Computed values

Q: What does r2SCAN on r2SCAN+rVV10 geometries give for two Sc atoms substituting for Al, paired, at the 180° domain wall on (213̄0) in wurtzite AlN (array of kinks spaced 2.5 cells apart on an IDB*, wall moves as the kinks move, defect of charge 0 with its members at (0.333, 0.667, 0) and (-0.333, 0.333, 0.5) of the non-polar parent cell, wall area 82 Å²/defect) (remark: not checked against measurements)?
A: The overall energy barrier for the domain wall to pass the defect, easier direction is 1.092 eV, the overall barrier to wall passage through the defect, higher-barrier direction is 1.092 eV and the intrinsic domain-wall motion barrier (no defect) for the same wall area is 1.027 eV.

Q: What does r2SCAN on r2SCAN+rVV10 geometries give for the Al_Hf point defect in Pca21-Hf₀.₅Zr₀.₅O₂, located at the 90° domain wall (head-to-tail configuration, wall plane (011)) (a twin that exchanges b and c, by the operation (a,c,b), cations ordered in planes that alternate along a, charge -1, defect at (0, 0, 0) of the non-polar parent's cell, one defect per 75 Å² of wall, wall moving with oxygen staying in its cation tetrahedron) (remark: not checked against measurements; the periodic cell distorts the wall's potential step; the wall slides freely from some places; uncorrected for its images' field, which can attract the wall)?
A: The overall energy barrier for the domain wall to pass the defect, easier direction is 0.313 eV and the overall barrier to wall passage through the defect, higher-barrier direction is 0.359 eV.

Task: estimate the r2SCAN+rVV10 result for Y substituting for Hf paired with an O vacancy at the 180° domain wall on (010) in polar orthorhombic (Pca2₁) Hf₀.₅Zr₀.₅O₂ (tetragonal pattern preserved, polar layers aligned, layered cation ordering along c, charge state +1, defect at (0, 0, 0) and (0.25, -0.25, 0.25) in the nonpolar parent cell, 3-fold coordinated O site, one defect per 53 Å² of wall area, wall motion with O remaining inside its cation tetrahedron) (remark: not checked against measurements; the wall slides freely from some places; a well on the path isn't counted; uncorrected for its images' field, which can attract the wall).
Answer: overall energy barrier for the domain wall to pass the defect, easier direction 0.641 eV and overall barrier to wall passage through the defect, higher-barrier direction 0.723 eV

Q: What does r2SCAN on r2SCAN+rVV10 geometries give for a proton bound to O at the head-to-tail 90° domain wall on (101) in tetragonal PbTiO3 (defect of charge +1 located at (0.5, 0.5, 0) in the paraelectric parent cell, one per 89 Å² of wall area) (remark: not checked against measurements; the periodic cell distorts the wall's potential step; uncorrected for its images' field, which can attract the wall; a lower bound)?
A: The overall energy barrier for the domain wall to pass the defect, easier direction is 0.182 eV and the overall barrier to wall passage through the defect, higher-barrier direction is 0.212 eV.